Simulation summary

PBE+U predicts that cesium calcium manganese oxide (CsCaMnO3) (Cmce) has a formation energy of -2.2 eV per atom. PET-OMat-S (machine-learned potential) gives intermetallic PtAgCuTa (Pmmm) a formation energy of 0.0 eV per atom.